Computed values

[r2SCAN+rVV10] ZrFeSb (No. 186): magnetic moment = 0.51 μB per atom
[rVV10] LaCu2Bi2S2O4 (No. 12), iodine substitutional on sulfur (I(S)), 1 in 8 (remark: doubtful: it relaxed to a cell whose proportions differ from the given one's by over 8%): density of states within about 0.4 eV of the Fermi level = 0.299 states/eV per atom
[DFT-LDA] (0 1 0) MgVO3 surface (No. 63), 15.2 Å film: ionization energy = 4.51 eV
[DFT-LDA] TiMoSe3Te (P3m1), neutral Te-on-Ti antisite, 24-atom cell, from the pure elements (remark: doubtful: it includes the strain energy of another functional's geometry): formation energy = 4.23 eV
[optB86b-vdW] ZrCu7Al5 (C2), neutral Cu vacancy (site 1 of 3), 26-atom cell, from the pure elements (remark: doubtful: it includes the strain energy of another functional's geometry): formation energy = 1.52 eV
[r2SCAN meta-GGA] Sr2CaPt4Ga3 (P-4m2), neutral Pt vacancy (site 1 of 3), 30-atom cell: mean outward shift of the defect site's first shell of neighbours = -0.165 Å, largest shift of a host atom = 0.185 Å
[HSE06 hybrid DFT] (1 1 0) SbAs2Se6 surface (No. 15), 15.8 Å film (remark: doubtful: it includes the strain energy of another functional's geometry): surface energy = -0.03 J/m²
[r2SCAN meta-GGA] KHfCl3 (P63/mmc): lattice constant a = 7.449 Å, lattice constant c = 5.362 Å, density = 4.176 g/cm³, mean distance to the nearest neighbour = 2.770 Å, mean distance from Cl to its 2 nearest neighbours = 2.619 Å
[r2SCAN meta-GGA] chalcopyrite CuGaS2 (No. 122), gold substitutional on gallium (Au(Ga)), 1 in 8: lattice constant a = 5.313 Å, lattice constant c = 10.63 Å, mean distance from the doped site to its 4 nearest neighbours = 2.432 Å, change in volume per atom = 0.920 %
[r2SCAN meta-GGA] YSnSbO6 (No. 162): electron effective mass = 0.49 electron masses
[HSE06 hybrid DFT] (10-10) ZrNb2CN2 surface (No. 164), 8.2 Å film: work function = 4.02 eV
[DFT (PBEsol)] CuC4N2H4Cl2, sheet: electron affinity = 4.80 eV
[DFT (PBEsol)] CaAu3Sn3 (P21/m), (110) surface, 8.0 Å film: calculated band gap = 0.00 eV
[r2SCAN meta-GGA] La2AgF8 (C2/m), (010) surface, 11.3 Å film: mean distance to the nearest neighbour = 2.218 Å, distance between the film's outermost nuclei = 11.13 Å, shortest distance between two atoms = 2.066 Å
[DFT (PBEsol)] Ra2LaOsO6 (No. 225) (remark: not the ground state): elastic constant C44 = 40.27 GPa, largest spin moment on one atom = 1.406 μB, Poisson's ratio (Hill average) = 0.316, longitudinal speed of sound in a polycrystal = 4.830 km/s, transverse speed of sound in a polycrystal = 2.505 km/s, elastic Debye temperature = 331.7 K
[DFT (PBEsol)] (0 1 0) Y2SSe2 surface (No. 71), 5.6 Å film: ionization energy = 5.61 eV